Simulation summary

Sb2O5 (I-4, no. 82) by r2SCAN meta-GGA => computed band gap Eg 1.71 eV; vs measured: Sb2O5 (phase not stated): band gap = 3.0 eV (anodic passive film on the metal)
Au2Rb3Cl (P-3m1, no. 164) by r2SCAN meta-GGA => computed band gap Eg 2.42 eV
Na2Te2O7 (Imma, no. 74) by an optimally tuned hybrid with spin-orbit coupling => computed band gap Eg 3.76 eV
In2BaTe4 (I422, no. 97) by r2SCAN meta-GGA => computed band gap Eg 1.26 eV
Cs2SO4 (P63mc, no. 186) by HSE06 hybrid DFT => computed band gap Eg 7.03 eV
LiFe3O5 (P21) by DFT (PBE) => computed band gap Eg 1.08 eV
InCsSe2 (C2/c, no. 15) by HSE06 with spin-orbit coupling => computed band gap Eg 2.87 eV; vs measured: InCsSe2 (phase not stated): band gap = 2.81 eV
Sn2GaKSe6 (P1, no. 1) by r²SCAN+rVV10 => computed band gap Eg 1.71 eV